First-principles data

* diamond cubic Si [Fd-3m]: optB88-vdW polycrystalline longitudinal elastic wave velocity vl 8.715 km s⁻¹, transverse wave speed cT in a polycrystalline solid 5.278 km s⁻¹, Debye temperature from elastic constants 635.0 K; vs expt.: longitudinal speed of sound = 8.99 km/s (single crystal), transverse speed of sound = 5.39 km/s (single crystal), Debye temperature = 647 K (calorimetric, low-temperature limit, T to 0 K)
* AlAs3In5P2Sb [Cm]: PET-MAD-S 1.6 (machine-learned potential) polycrystalline longitudinal elastic wave velocity vl 4.312 km s⁻¹, transverse wave speed cT in a polycrystalline solid 2.342 km s⁻¹, Debye temperature from elastic constants 258.0 K
* NbW3 [Fm-3m]: AM05 polycrystalline longitudinal elastic wave velocity vl 5.259 km s⁻¹, transverse wave speed cT in a polycrystalline solid 2.776 km s⁻¹, Debye temperature from elastic constants 366.9 K
* AlAs4B3 [P-43m]: PBE polycrystalline longitudinal elastic wave velocity vl 6.844 km s⁻¹, transverse wave speed cT in a polycrystalline solid 4.223 km s⁻¹, Debye temperature from elastic constants 546.8 K
* ordered In0.5Ga0.25Al0.25Sb0.25As0.75 [Pmm2]: LDA polycrystalline longitudinal elastic wave velocity vl 4.424 km s⁻¹, transverse wave speed cT in a polycrystalline solid 2.438 km s⁻¹, Debye temperature from elastic constants 272.5 K
* Al2BiLuO6 [R3]: PBE polycrystalline longitudinal elastic wave velocity vl 5.697 km s⁻¹, transverse wave speed cT in a polycrystalline solid 3.335 km s⁻¹, Debye temperature from elastic constants 496.9 K
* AlN [F-43m]: PBEsol polycrystalline longitudinal elastic wave velocity vl 10.56 km s⁻¹, transverse wave speed cT in a polycrystalline solid 6.074 km s⁻¹, Debye temperature from elastic constants 917.5 K; vs expt.: AlN (P63mc): longitudinal speed of sound = 10.73 km/s (ceramic, sample density 3.254 g/cm3), Debye temperature = 1150 K (298 K); AlN (wurtzite, P63mc): transverse speed of sound = 6333 m/s
* fcc palladium: PBE polycrystalline longitudinal elastic wave velocity vl 4.331 km s⁻¹, transverse wave speed cT in a polycrystalline solid 1.826 km s⁻¹, Debye temperature from elastic constants 247.9 K; vs expt.: longitudinal speed of sound = 4.64 km/s (cubic, 0 K), transverse speed of sound = 1900 m/s (fcc), Debye temperature = 267 K